Calculated properties

| Compound | Case | Functional | Remark | Result |
|---|---|---|---|---|
| titanium segregated at the Ru(0001)∥N-terminated WC-type TaN(0001) coincidence interface | solute replacing the most open Ru atom, one per 1.01 nm², 16:13 surface-cell coincidence, 13.9° rotation, strain on TaN 2.2% and 2.2% | r2SCAN | not checked against measurements; an idealized interface, with no sites tried inside the TaN | solute binding energy relative to a substitutional site in bulk Ru, negative if bound -0.38 eV |
| S solute at the (20-21)[1-210] symmetrical tilt grain boundary in hcp Ru | Ru substitutional site, 1.3 Å off the boundary plane, 1 solute/0.72 nm² | r2SCAN | this method missed its lab check | solute binding energy relative to a substitutional site in bulk Ru, negative if bound -0.86 eV |
| Pd segregant at the N-terminated Ru(0001)/TiN(111) coincidence interface | areal solute density 1/1.01 nm⁻², commensurate 16:13 surface cells, θ = 13.9°, ε(TiN) = 0.3%, 0.3% | PBEsol | not checked against measurements; an idealized interface, with no sites tried inside the TiN | segregation energy at the preferred site with respect to the substitutional position in bulk Ru (negative = exothermic) -0.21 eV |